{"compound": "AlIn2Mg3", "space_group": "Cmmm, #65", "method": "DFT (r2SCAN)", "interband imaginary permittivity ε″ at 0.5 eV": 25, "interband imaginary permittivity ε″ at 0.75 eV": 12, "interband imaginary permittivity ε″ at 1 eV": 9.2, "interband imaginary permittivity ε″ at 1.25 eV": 26, "interband imaginary permittivity ε″ at 1.5 eV": 34, "interband imaginary permittivity ε″ at 2 eV": 31}
{"compound": "SrMgAuSn2", "space_group": "I-4m2", "method": "DFT (r2SCAN)", "interband imaginary permittivity ε″ at 3 eV": 13, "interband imaginary permittivity ε″ at 5 eV": 5.6}